First-principles data

| Formula | Space group | Case | Method | Remark | Result |
|---|---|---|---|---|---|
| Sr4CaS5 | I4/mmm | - | WC | - | mh* (harmonic average over directions) 0.486 m0 |
| SrHfP2O8 | P-3m1 | - | PET-OMat-S (machine-learned potential) | - | lowest zone-center optical phonon frequency (negative if imaginary) -42.54 1/cm |
| K2Li2TiTe4 | C222 | - | r²SCAN | - | ε(0) 11.2 |
| NiCu5Pt2 | I4/mmm, no. 139 | +1% isotropic strain within the (100) plane | HSE | doubtful: the average over energy may be far from the value at the Fermi level itself, and can even change the other way | density of states N(E) averaged over approximately EF ± 0.2 eV 0.359 states/eV per atom |
| ordered Ba0.5Sr2.5SiO5 | Fmm2, no. 42 | -1.2% isotropic strain within the (001) plane | GGA-PBEsol | - | volume per atom 14.3 Å³ per atom |
| TaPSe | Immm, no. 71 | - | r²SCAN | - | volume per atom 17.5 Å³ per atom |
| Zn6S5Se | C2/m, no. 12 | - | PET-MAD-S 1.6 (machine-learned potential) | - | lowest zone-center optical phonon frequency (negative if imaginary) -66.60 1/cm |
| ordered Hf0.5Zr0.5O2 | I-4m2, no. 119 | P = 10 GPa | r²SCAN | - | a 3.953 Å; c-axis lattice parameter 10.32 Å; ρ 6.873 g cm⁻³; mean nearest-neighbour (NN) spacing 2.032 Å; shortest Hf–X distance (X in the first shell) 2.027 Å; longest center-to-vertex distance in the Hf coordination polyhedron 2.087 Å |
| Ti2ZnSn | I-4m2 | - | rSCAN | - | density of states N(E) averaged over approximately EF ± 0.2 eV 0.645 states/eV per atom; mean Fermi velocity ⟨vF⟩ 2.138 10⁵ m/s |
| CdNa2GeS4 | I-4, no. 82 | - | GGA-PBEsol | doubtful | mh* (harmonic average over directions) 0.677 m0 |
| alpha-O | C2/m, no. 12 | P = 1.5 GPa | rev-vdW-DF2 | without LO-TO splitting | highest optical phonon frequency at Γ 1556 1/cm |
| N | C2/c, no. 15 | uniaxial strain ε = -2% along [001] | rev-vdW-DF2 | - | longest center-to-vertex distance in the N coordination polyhedron 1.108 Å; average strain perpendicular to the loading direction 0.808 % |